amorphous Si3N4 with 4.3 NH2 and 4.3 NH per 100 Å² of surface, reaction N-H* + Si(nBu)(OH)3 → N-Si(nBu)(OH)2* + H2O (Si(nBu)(OH)3 = butyltrihydroxysilane), 1.16 nm² cell, gas at 10 Pa by transition-state theory on HSE06-D3(BJ)//r2SCAN+rVV10 (remark: r2SCAN+rVV10 missed its lab check on sticking probabilities; its edge-sharing tetrahedra may be unusually reactive; one patch of a glass that a learned potential made; the slab has a lower form; with estimated vibrations) => log10 of the net rate per site in s⁻¹ at 150 °C, for this reaction in the absence of competing ones -7.0, log10 of the net rate per site in s⁻¹ at 250 °C, for this reaction in the absence of competing ones -5.3, log10 of the net rate per site in s⁻¹ at 350 °C, for this reaction in the absence of competing ones -5.1, log10 of the net rate per site in s⁻¹ at 450 °C, for this reaction in the absence of competing ones -4.9
disilicon dinitride oxide (space group Cmc2_1, no. 36), P dopant on a Si site next to a H interstitial defect, charge -1, spin 1/2, about C1 symmetry, nucleus: Si with 3 N at 1.64 to 1.75 Å and 1 O at 1.65 Å, 4.1 Å from the atom with the most spin by HSE06 (remark: this charge is never the stable one; the isotropic part lacks core polarization) => isotropic part of the ²⁹Si hyperfine tensor -8.22 MHz, anisotropic ²⁹Si hyperfine constant b (A∥ = a + 2b) -1.15 MHz
post-reactive complex for Ga(CH3)3 + SiH2I2 → Ga(CH3)2I + SiH2ICH3 (ligand exchange, gas phase), singlet by PW6B95-D3(BJ)//ωB97X-D3(BJ) (remark: not checked against measurements) => H_rel (298 K, separated reactants as zero) -121.0 kJ/mol
pristine W(110) surface, reaction Hf(NMe2)4 → Hf(NMe2)3* + NMe2* (dissociative adsorption), 1.13 nm² cell by r2SCAN+rVV10 (remark: not checked against measurements) => precursor-state adsorption energy before reaction (negative = bound) -4.02 eV, reaction energy from separated reactants to product -3.60 eV, E_rxn at the most stable site found (product vs. separated reactants) -4.24 eV
the first intermediate in the aqueous cleavage of the Si-O bond of SiF3-OSi(OH)3 (a cluster model of SiO2) by HF2⁻ with NH4⁺, 3 further explicit waters, etchant at 1 mol/L, its parts already together, associative path; at this point: adduct by ωB97M-V/SMD//B3LYP-D4 => Wiberg bond order between the central Si and the leaving O 0.68, partial charge on the central Si from IAO population analysis 2.05 e, leaving-oxygen IAO charge -1.03 e
indium phosphide, Cr interstitial defect by HSE06 => closest chromium–phosphorus distance, charge state +2 2.47 Å, closest chromium–phosphorus distance, charge state +1 2.55 Å
surface reaction Al(CH3)3* + TiCl4* → Al(CH3)3Cl* + TiCl3* on the Al-terminated γ-TiAl(110) surface by r2SCAN+rVV10//rev-vdW-DF2 (remark: this method puts whole depositions too far uphill; the energy of spin polarization is rev-vdW-DF2's; the slab's lower magnetic state isn't used) => ΔE of reaction with adsorbates at infinite separation 0.87 eV
gas-phase reaction AlCpI2 → AlI2 + Cp by rev-vdW-DF2//PBE0-D3(BJ) (remark: not checked against measurements) => reaction enthalpy ΔrH at T = 298 K 289.3 kJ/mol
reaction Ru(PhEt)(chd)* → Ru(cyclo[C(CHCH3)CHCHCHCHCH])(chd)* + H* on Ru(0001) precovered with 0.6 PhEt per nm², 1.59 nm² cell, PhEt: ethylbenzene, chd: 1,3-cyclohexadiene by rev-vdW-DF2 => C-H bond length in the transition state (breaking bond) 1.46 Å, magnitude of the imaginary vibrational wavenumber at the saddle point, slab kept rigid 844 cm^-1, net QTAIM charge on the adsorbate in the transition state -0.30 e, zero-point energy correction to the forward activation energy -0.14 eV
Pca2_1 ZrO2 (111) slab in vacuum (5 cation layers), polar axis c, 1×2 cell, with 3 × (OH⁻ added on the positive face and H⁺ added on the negative face) per 92 Å² cell by r2SCAN+rVV10 (remark: not checked against measurements; includes the effect of the field from its faces' net charge) => slab energy in excess of the bulk crystal and free H2O at 0 K, divided by the total area of both surfaces 1.043 J m⁻², E_form from bulk monoclinic P21/c and free molecular H2O at 0 K 332.6 meV per cation, E(products) − E(reactants) per pair of charges put on the faces when the bare slab takes up H2O -2.080 eV
NiAl (space group Pm-3m), free-standing 0.61 nm diameter [110] nanowire, 10 atoms per repeat, as Al5Ni5, 300 K, current along the wire by RPBE on rescaled r2SCAN geometries (remark: not checked against measurements; functionals differ widely on its moments; its moments gain little, and may vanish with more k-points) => ballistic conductance 4.90 G₀, Sharvin conductance per unit area 1.26 ×10¹⁵ S/m², specific ballistic conductance (G/A) divided by its bulk value 1.27, electrical conductivity normalized to the bulk value for the same constant relaxation time 0.790
gas-phase dissociative ionization e⁻ + PdCl2(PMe3) → PdCl2⁺ + PMe3 + 2 e⁻ by ωB97M-V//ωB97X-D3(BJ) (remark: not checked against measurements) => Eth (thermochemical, 0 K) 13.66 eV